When Pt₃Sn(111) bonded to magnesium fluoride (110) is calculated with r²SCAN+rVV10, the vertical distance across the interface is 2.39 Å.

We ran r²SCAN+rVV10 on a trinickel silicide (110)/potassium niobate (010) stack (remark: this method failed a lab check: work of separation) and found that its work of separation is 1.35 J/m².

We ran r²SCAN with HSE06 band edges on a pentatitanium trisilicide/silicon(001) Schottky contact, with segregated Hf (remark: this method failed its lab check) and found that its n-SBH is 0.24 eV and its p-SBH is 0.88 eV.

We ran r2SCAN meta-GGA on largely disordered La on amorphous Al2O3 with 2 O/nm² between them (remark: a learned potential made the glass; this method failed its lab check) and found that its EWF is 3.335 eV.

We ran dielectric-dependent PBE0 on monolayer tungsten diselenide covered by amorphous Hf₀.₇Al₀.₃O₁.₈₅ (remark: a learned potential made the glass; this method failed its lab check) and found that its theoretical insulator band gap is 6.377 eV.

We ran r²SCAN+rVV10 with HSE06 band edges on yttrium fluoride (010)/lead sulfide (100) and found that its VBO (YF₃ − PbS) is -6.67 eV.

We ran r²SCAN+rVV10 with HSE06 band edges on a film of holmium monosulfide (100) on strontium orthotitanate (001) (remark: this method failed a lab check: a barrier's change between two metals on one substrate; 4f levels left out) and found that its n-SBH is -0.13 eV and its p-SBH is 3.66 eV.

When silver gallium sulfide (101)/silver aluminum sulfide (101) is calculated with r²SCAN+rVV10 with HSE06 band edges (remark: not checked against measurements), the VBO (AgGaS₂ − AgAlS₂) is 0.34 eV and the CBO (AgGaS₂ − AgAlS₂) is -0.58 eV.

When palladium(111) bonded to ruthenium dioxide (101) is calculated with r²SCAN+rVV10, the work of separation is 2.04 J/m², the adhesion work (no more than twice the surface energy of the metal) is 2.04 J/m², the wetting angle θ is 85 deg and the vertical distance across the interface is 1.76 Å.

We ran r2SCAN meta-GGA on a MoIr/N-terminated diamond(111) Schottky contact and found that its energy per unit interface area is 5.20 J/m².

When bilayer VBr2 is calculated with r²SCAN+rVV10 (remark: this method failed a lab check: normal stiffness), the normal stiffness is 42.2 GPa/nm.

When Ru(0001) on BaSO4(100) (baryte structure) is calculated with r²SCAN+rVV10 (remark: this method failed a lab check: a work of adhesion's change between two substrates), the work of separation is 0.72 J/m², the adhesion work (no more than twice the surface energy of the metal) is 0.72 J/m² and the wetting angle θ is 141 deg.

When double-layer TaSe₂Cl₂ is calculated with r²SCAN+rVV10, the normal stiffness is 43.6 GPa/nm, the tangential interface stiffness (K_t) is 12.2 GPa/nm and the interlayer distance between facing atomic planes is 2.230 Å.

When a trigonal silicon nitride (10-10)/aluminum(110) stack, which rearranged is calculated with r²SCAN+rVV10 (remark: this method missed its lab check), the out-of-plane static permittivity of the film's bulk crystal is 7.84 and the bulk ε_∞,zz of the film material (z along the film normal) is 4.07.

When P63/mmc Tc(0001) on P213 RuSi(110) is calculated with r²SCAN+rVV10 (remark: this method failed a lab check: work of separation), the work of separation is 4.35 J/m².

We ran r²SCAN+rVV10 on a ScRh₃(100)/Y₂BiO₂(001) stack and found that its work of separation is 3.60 J/m², its minimum interfacial distance is 2.72 Å and its interfacial contact potential is -0.34 eV.

When I222 Ag2BaSnS4(001) on Fm-3m Cs2TeCl6(110) is calculated with r²SCAN+rVV10, the work of separation is 0.23 J/m², the minimum interfacial distance is 2.83 Å and the dipole-induced potential shift at the interface is 0.88 eV.

When the InₓAl₁₋ₓAs (x = 0.6875)/In₀.₈₁₂₅Al₀.₁₈₇₅As₀.₉₃₇₅P₀.₀₆₂₅ interface, coherently strained to (110)-oriented In₀.₈₁₂₅Ga₀.₁₈₇₅As is calculated with HSE06 with spin–orbit coupling, the CBO (In₀.₈₁₂₅Al₀.₁₈₇₅As₀.₉₃₇₅P₀.₀₆₂₅ − In₀.₆₈₇₅Al₀.₃₁₂₅As) is -0.102 eV, the VBO (In₀.₆₈₇₅Al₀.₃₁₂₅As − In₀.₈₁₂₅Al₀.₁₈₇₅As₀.₉₃₇₅P₀.₀₆₂₅) is -0.011 eV, the theoretical energy gap of In₀.₆₈₇₅Al₀.₃₁₂₅As is 0.864 eV and the theoretical energy gap of In₀.₈₁₂₅Al₀.₁₈₇₅As₀.₉₃₇₅P₀.₀₆₂₅ is 0.751 eV.

When a tantalum triselenide (001)/LiZn(110) stack is calculated with r²SCAN+rVV10, the work of separation is 1.39 J/m², the minimum interfacial distance is 2.41 Å and the interfacial contact potential is 1.88 eV.

We ran r²SCAN+rVV10 with HSE06 band edges on Pnma SrZrO3(010) on F-43m CdSe(110) and found that its VBO (SrZrO₃ − CdSe) is -1.89 eV and its CBO (SrZrO₃ − CdSe) is 2.03 eV.

When aluminum titanate (010)/AlInP₂(100) [zincblende (110)] is calculated with r²SCAN+rVV10 with HSE06 band edges, the VBO (Al₂TiO₅ − AlInP₂) is -2.67 eV and the CBO (Al₂TiO₅ − AlInP₂) is -0.14 eV.

When Pnnm CaBr2(010) on Fm-3m SnTe(100) is calculated with r²SCAN+rVV10, the work of separation is 0.29 J/m², the minimum interfacial distance is 2.98 Å and the dipole-induced potential shift at the interface is 0.97 eV.

When a zirconium ditelluride (0001)/CaMg₂As₂(0001) stack is calculated with r²SCAN+rVV10, the minimum interfacial distance is 2.90 Å and the dipole-induced potential shift at the interface is 0.97 eV.

When Ga_Si at the C54-TiSi₂(311)/Si(111) interface (0.43 × 10¹⁴ atoms per square centimeter) is calculated with r2SCAN meta-GGA (remark: an idealized interface; this method failed its lab check), the ΔΦ_Bn (doped − undoped) is 0.05 eV.

We ran r²SCAN+rVV10 on I-42d AgInSe2(110) on I-42d CuAlTe2(110) (remark: not checked against measurements) and found that its VBO (AgInSe₂ − CuAlTe₂) is -0.64 eV and its CBO (AgInSe₂ − CuAlTe₂) is -1.86 eV.

We ran r²SCAN+rVV10 on an AlB2-type yttrium disilicide (10-11)/silver pertechnetate (001) stack (remark: this method failed a lab check: work of separation) and found that its work of separation is 2.24 J/m².

When Rh(001) on AlF3(01−12) (rhombohedral trifluoride structure) is calculated with r²SCAN+rVV10 with HSE06 band edges, the n-SBH is 2.45 eV.

We ran r²SCAN+rVV10 on zinc tin antimonide (110)/silver indium telluride (110) (remark: not checked against measurements) and found that its VBO (ZnSnSb₂ − AgInTe₂) is 0.44 eV and its CBO (ZnSnSb₂ − AgInTe₂) is 0.11 eV.

We ran r²SCAN+rVV10 on a hafnium silicate (101)/InGaSb₂(100) [zincblende (110)] stack and found that its work of separation is 0.55 J/m², its minimum interfacial distance is 2.32 Å and its dipole-induced potential shift at the interface is -0.47 eV.

We ran r²SCAN+rVV10 on an yttrium orthoaluminate (100)/RuIn₃(101) stack and found that its work of separation is 0.99 J/m², its minimum interfacial distance is 2.14 Å and its dipole-induced potential shift at the interface is -0.94 eV.

We ran r2SCAN meta-GGA on crystalline ScZrN2 on amorphous HfO2 with 7 O/nm² between them (remark: a learned potential made the glass) and found that its Φ_m,vac (separated metal slab) is 5.484 eV.

When a tantalum hemicarbide/6H-SiC(0001) Schottky contact is calculated with r²SCAN with HSE06 band edges (remark: this method failed its lab check), the n-SBH is 0.05 eV and the p-SBH is 2.86 eV.